Computed values

1. clean W(110) surface, reaction Hf(NMe2)4 → C8H23HfN4* + H* (by C-H scission; Hf(NMe2)4 = tetrakis(dimethylamido)hafnium) at a full inhibitor layer of trimethoxy(phenyl)silane (bound by SiPh(OMe)3 → SiC9H13O3* + ½ H2; 1.3 per nm²), 1.48 nm² cell, gas at 10 Pa: transition-state theory on r2SCAN+rVV10 (remark: not checked against measurements; with estimated vibrations) Arrhenius activation energy referenced to the adsorbed state at 250 °C 0.60 eV, log10 of the forward prefactor in s⁻¹ at 250 °C, with the adsorbed state as the initial state 8.5, base-10 logarithm of the unimolecular rate constant from the adsorbed state in s⁻¹ at 250 °C 2.7, log10 of the reaction probability at 250 °C -6.9